When cubic Cu4NiZr (F-43m) is calculated with r2SCAN+rVV10, the density of states within about 0.2 eV of the Fermi energy is 0.405 states/eV per atom.